Calculated properties

[r²SCAN+rVV10] Gd- and F-doped o-HfO2 (Pca2₁), Gd on 3.12% of cation sites and F on 1.56% of anion sites, stress-free, one quasi-random Hf31GdO63F cell, single domain, axis 1 the long one and 3 along the polarization as counted from fluorite (remark: not checked against measurements): piezoelectric tensor component e33 = -1.41 C/m2, piezoelectric tensor component e31 = -1.55 C/m2, piezoelectric tensor component e32 = -1.44 C/m2, piezoelectric tensor component e15 = -0.23 C/m2, piezoelectric tensor component e24 = 0.63 C/m2
[hybrid DFT (HSE06)] Ti-doped polar orthorhombic HfO2 (Pca2₁) with Ti on 18.8% of cation sites, stress-free, one quasi-random Hf26Ti6O64 cell, single domain, axis 1 the long one and 3 along the polarization as counted from fluorite (remark: not checked against measurements; functionals disagree widely): piezoelectric tensor component e33 = -2.87 C/m2
[r²SCAN+rVV10] indium-doped wurtzite AlN (33.3% of cation sites), (0001) film at 0% biaxial strain, one quasi-random Al32In16N48 cell, single domain (remark: not checked against measurements): piezoelectric tensor component e33 = 1.31 C/m2, piezoelectric tensor component e31 = -0.60 C/m2, piezoelectric tensor component e15 = -0.39 C/m2, effective e31 of a clamped film = -1.01 C/m2
[r²SCAN+rVV10] scandium-doped wurtzite AlN (27.1% of cation sites), (0001) film at -1% biaxial strain, one quasi-random Al35Sc13N48 cell, single domain (remark: not checked against measurements): piezoelectric tensor component e33 = 1.93 C/m2, piezoelectric tensor component e31 = -0.74 C/m2, piezoelectric tensor component e15 = -0.34 C/m2, effective e31 of a clamped film = -1.70 C/m2
[hybrid DFT (HSE06)] ZnO (wurtzite), Li content 25% and Al content 25% of cation sites, stress-free, one quasi-random Zn24Li12Al12O48 cell, single domain (remark: not checked against measurements): piezoelectric tensor component e33 = 1.19 C/m2, piezoelectric tensor component e31 = -0.43 C/m2, piezoelectric tensor component e15 = -0.41 C/m2, effective e31 of a clamped film = -0.93 C/m2
[DFT (PBEsol)] wurtzite-type AlN with B substituting 25% of the cations in c-axis-oriented columns, stress-free, Al36B12N48 cell, single domain (remark: not checked against measurements): piezoelectric tensor component e33 = 1.46 C/m2, piezoelectric tensor component e31 = -0.55 C/m2, piezoelectric tensor component e15 = -0.21 C/m2, effective e31 of a clamped film = -1.06 C/m2
[DFT (r2SCAN)] lanthanum-doped wurtzite GaN (8.33% of cation sites), (0001) film at -3% biaxial strain, one quasi-random Ga44La4N48 cell, single domain (remark: not checked against measurements): piezoelectric tensor component e33 = 0.46 C/m2, piezoelectric tensor component e31 = -0.71 C/m2, piezoelectric tensor component e15 = -0.54 C/m2, effective e31 of a clamped film = -0.85 C/m2
[r²SCAN+rVV10] AlN:P (wurtzite, 8.33% of anion sites substituted), stress-free, Al48P4N44 cell, single domain (remark: not checked against measurements): piezoelectric tensor component e33 = 1.54 C/m2, piezoelectric tensor component e31 = -0.50 C/m2, piezoelectric tensor component e15 = -0.28 C/m2, effective e31 of a clamped film = -0.92 C/m2
[DFT (r2SCAN)] wurtzite GaN with Ca on 6.25% of the cation sites and compensating vacancies on 2.08% of the N sites, stress-free, one quasi-random Ga45Ca3N47 cell, single domain (remark: not checked against measurements): piezoelectric tensor component e33 = 0.99 C/m2, piezoelectric tensor component e31 = -0.39 C/m2, piezoelectric tensor component e15 = -0.28 C/m2, effective e31 of a clamped film = -0.67 C/m2
[DFT-LDA] polar orthorhombic (Pca21) ZrO2 with In on 12.5% of the cation sites and compensating vacancies on 3.12% of the O sites, stress-free, one quasi-random Zr28In4O62 cell, single domain, axis 1 the long one and 3 along the polarization as counted from fluorite (remark: not checked against measurements): piezoelectric tensor component e33 = -1.41 C/m2, piezoelectric tensor component e31 = -0.89 C/m2, piezoelectric tensor component e32 = -1.38 C/m2, piezoelectric tensor component e15 = -0.03 C/m2, piezoelectric tensor component e24 = 0.72 C/m2
[DFT (PBEsol)] AlN (wurtzite), In content 8.33% and La content 8.33% of cation sites, stress-free, one quasi-random Al40In4La4N48 cell, single domain (remark: not checked against measurements): piezoelectric tensor component e33 = 1.53 C/m2, piezoelectric tensor component e31 = -0.61 C/m2, piezoelectric tensor component e15 = -0.49 C/m2, effective e31 of a clamped film = -1.15 C/m2
[DFT (r2SCAN)] AlN (wurtzite), Mg content 8.33% and Si content 8.33% of cation sites, (0001) film at -3% biaxial strain, one quasi-random Al40Mg4Si4N48 cell, single domain (remark: not checked against measurements): piezoelectric tensor component e33 = 0.94 C/m2, piezoelectric tensor component e31 = -0.75 C/m2, piezoelectric tensor component e15 = -0.53 C/m2, effective e31 of a clamped film = -0.98 C/m2
[DFT-LDA] Pca2₁ HfO2 with 12.5% Er on cation sites, compensated by vacancies on 3.12% of O sites, stress-free, one quasi-random Hf28Er4O62 cell, single domain, axis 1 the long one and 3 along the polarization as counted from fluorite (remark: not checked against measurements): piezoelectric tensor component e33 = -0.77 C/m2, piezoelectric tensor component e31 = 0.31 C/m2, piezoelectric tensor component e32 = -0.97 C/m2, piezoelectric tensor component e15 = 0.33 C/m2, piezoelectric tensor component e24 = 0.80 C/m2
[DFT-LDA] wurtzite GaN with Zn on 25% of the cation sites and Hf on 25% of the cation sites, stress-free, one quasi-random Ga24Zn12Hf12N48 cell, single domain (remark: not checked against measurements): piezoelectric tensor component e33 = 2.75 C/m2, piezoelectric tensor component e31 = -0.56 C/m2, piezoelectric tensor component e15 = -0.29 C/m2, effective e31 of a clamped film = -2.32 C/m2
[hybrid DFT (HSE06)] wurtzite Al0.67Sc0.33N with Ca on 8.33% of the cation sites and Hf on 8.33% of the cation sites, stress-free, one quasi-random Al24Sc16Hf4Ca4N48 cell, single domain (remark: not checked against measurements; functionals disagree widely): piezoelectric tensor component e33 = 3.19 C/m2
[r²SCAN+rVV10] polar orthorhombic (Pca21) ZrO2 with Ba on 3.12% of the cation sites and compensating vacancies on 1.56% of the O sites, (111) film at +1% biaxial strain, one quasi-random Zr31BaO63 cell, single domain, axis 1 the long one and 3 along the polarization as counted from fluorite (remark: not checked against measurements): piezoelectric tensor component e33 = -1.50 C/m2, piezoelectric tensor component e31 = -1.93 C/m2, piezoelectric tensor component e32 = -2.06 C/m2, piezoelectric tensor component e15 = -0.34 C/m2, piezoelectric tensor component e24 = 0.63 C/m2
[DFT (r2SCAN)] GaN in the B4 (wurtzite) structure, (0001) film at +3% biaxial strain, single domain (remark: not checked against measurements): piezoelectric tensor component e33 = 1.08 C/m2, piezoelectric tensor component e31 = -0.12 C/m2, piezoelectric tensor component e15 = -0.12 C/m2, effective e31 of a clamped film = -0.38 C/m2
[r²SCAN+rVV10] Pca2₁ Hf0.5Zr0.5O2 with 6.25% Sc on cation sites, compensated by vacancies on 1.56% of O sites, (001) film at -2% biaxial strain, one quasi-random Hf15Zr15Sc2O63 cell, single domain, axis 1 the long one and 3 along the polarization as counted from fluorite (remark: not checked against measurements; functionals disagree widely): piezoelectric tensor component e33 = -0.70 C/m2
[DFT (r2SCAN)] lutetium-doped wurtzite GaN (8.33% of cation sites), (0001) film at +3% biaxial strain, one quasi-random Ga44Lu4N48 cell, single domain (remark: not checked against measurements): piezoelectric tensor component e33 = 1.48 C/m2, piezoelectric tensor component e31 = -0.20 C/m2, piezoelectric tensor component e15 = -0.10 C/m2, effective e31 of a clamped film = -0.68 C/m2
[DFT (r2SCAN)] wurtzite AlN with Be on 18.8% of the cation sites and compensating vacancies on 6.25% of the N sites, stress-free, one quasi-random Al39Be9N45 cell, single domain (remark: not checked against measurements): piezoelectric tensor component e33 = 1.34 C/m2, piezoelectric tensor component e31 = -0.48 C/m2, piezoelectric tensor component e15 = -0.23 C/m2, effective e31 of a clamped film = -0.89 C/m2
[r²SCAN+rVV10] Pca2₁ ZrO2 with 6.25% In on cation sites, compensated by vacancies on 1.56% of O sites, (111) film at +2% biaxial strain, one quasi-random Zr30In2O63 cell, single domain, axis 1 the long one and 3 along the polarization as counted from fluorite (remark: not checked against measurements): piezoelectric tensor component e33 = -1.41 C/m2, piezoelectric tensor component e31 = -2.29 C/m2, piezoelectric tensor component e32 = -1.98 C/m2, piezoelectric tensor component e15 = -0.29 C/m2, piezoelectric tensor component e24 = 0.70 C/m2
[DFT-LDA] polar orthorhombic (Pca21) HfO2 with N on 1.56% of the anion sites and F on 1.56% of the anion sites, stress-free, Hf32O62NF cell, single domain, axis 1 the long one and 3 along the polarization as counted from fluorite (remark: not checked against measurements): piezoelectric tensor component e33 = -1.34 C/m2, piezoelectric tensor component e31 = -1.23 C/m2, piezoelectric tensor component e32 = -1.32 C/m2, piezoelectric tensor component e15 = -0.17 C/m2, piezoelectric tensor component e24 = 0.68 C/m2
[DFT (PBEsol)] ZrO2:(Si,Ce) in the polar Pca2₁ phase, on 6.25% and 6.25% of cation sites respectively, stress-free, one quasi-random Zr28Si2Ce2O64 cell, single domain, axis 1 the long one and 3 along the polarization as counted from fluorite (remark: not checked against measurements): piezoelectric tensor component e33 = -1.75 C/m2, piezoelectric tensor component e31 = -1.86 C/m2, piezoelectric tensor component e32 = -1.91 C/m2, piezoelectric tensor component e15 = -0.24 C/m2, piezoelectric tensor component e24 = 1.39 C/m2
[DFT-LDA] yttrium-doped wurtzite Al0.75Sc0.25N (16.7% of cation sites), (0001) film at 0% biaxial strain, one quasi-random Al28Sc12Y8N48 cell, single domain (remark: not checked against measurements): piezoelectric tensor component e33 = 2.87 C/m2, piezoelectric tensor component e31 = -0.83 C/m2, piezoelectric tensor component e15 = -0.32 C/m2, effective e31 of a clamped film = -3.01 C/m2
[DFT (PBEsol)] wurtzite Al0.67Sc0.33N with Ca on 4.17% of the cation sites and O on 4.17% of the anion sites, stress-free, one quasi-random Al30Sc16Ca2N46O2 cell, single domain (remark: not checked against measurements): piezoelectric tensor component e33 = 3.09 C/m2, piezoelectric tensor component e31 = -0.83 C/m2, piezoelectric tensor component e15 = -0.24 C/m2, effective e31 of a clamped film = -3.32 C/m2
[r²SCAN+rVV10] wurtzite Al0.67Sc0.33N co-doped with Si on 4.17% of cation sites and C on 4.17% of anion sites, stress-free, one quasi-random Al30Sc16Si2C2N46 cell, single domain (remark: not checked against measurements): piezoelectric tensor component e33 = 2.49 C/m2, piezoelectric tensor component e31 = -0.75 C/m2, piezoelectric tensor component e15 = -0.24 C/m2, effective e31 of a clamped film = -2.24 C/m2
[hybrid DFT (HSE06)] AlN (wurtzite), Mg content 8.33% and Ti content 8.33% of cation sites, stress-free, one quasi-random Al40Mg4Ti4N48 cell, single domain (remark: not checked against measurements): piezoelectric tensor component e33 = 1.84 C/m2, piezoelectric tensor component e31 = -0.59 C/m2, piezoelectric tensor component e15 = -0.26 C/m2, effective e31 of a clamped film = -1.28 C/m2
[DFT-LDA] Pca2₁ ZrO2 with 6.25% Ba on cation sites, compensated by vacancies on 3.12% of O sites, stress-free, one quasi-random Zr30Ba2O62 cell, single domain, axis 1 the long one and 3 along the polarization as counted from fluorite (remark: not checked against measurements): piezoelectric tensor component e33 = -1.94 C/m2, piezoelectric tensor component e31 = -1.13 C/m2, piezoelectric tensor component e32 = -2.17 C/m2, piezoelectric tensor component e15 = -0.20 C/m2, piezoelectric tensor component e24 = 0.57 C/m2
[DFT (r2SCAN)] Pca2₁ Hf0.5Zr0.5O2 with 6.25% Y on cation sites, compensated by vacancies on 1.56% of O sites, (111) film at 0% biaxial strain, one quasi-random Hf15Zr15Y2O63 cell, single domain, axis 1 the long one and 3 along the polarization as counted from fluorite (remark: not checked against measurements): piezoelectric tensor component e33 = -1.18 C/m2, piezoelectric tensor component e31 = -1.49 C/m2, piezoelectric tensor component e32 = -1.51 C/m2, piezoelectric tensor component e15 = -0.23 C/m2, piezoelectric tensor component e24 = 0.66 C/m2
[DFT (r2SCAN)] Ce-doped polar orthorhombic Hf0.5Zr0.5O2 (Pca2₁) with Ce on 6.25% of cation sites, (001) film at 0% biaxial strain, one quasi-random Hf15Zr15Ce2O64 cell, single domain, axis 1 the long one and 3 along the polarization as counted from fluorite (remark: not checked against measurements): piezoelectric tensor component e33 = -1.43 C/m2, piezoelectric tensor component e31 = -1.84 C/m2, piezoelectric tensor component e32 = -1.66 C/m2, piezoelectric tensor component e15 = -0.26 C/m2, piezoelectric tensor component e24 = 0.67 C/m2
[r²SCAN+rVV10] wurtzite-type AlN with Sc substituting 50% of the cations in c-axis-oriented columns, stress-free, Al24Sc24N48 cell, single domain (remark: functionals disagree widely): piezoelectric tensor component e33 = 3.54 C/m2
[DFT (PBEsol)] yttrium-doped wurtzite GaN (8.33% of cation sites), (0001) film at +2% biaxial strain, one quasi-random Ga44Y4N48 cell, single domain (remark: not checked against measurements): piezoelectric tensor component e33 = 1.41 C/m2, piezoelectric tensor component e31 = -0.32 C/m2, piezoelectric tensor component e15 = -0.19 C/m2, effective e31 of a clamped film = -0.79 C/m2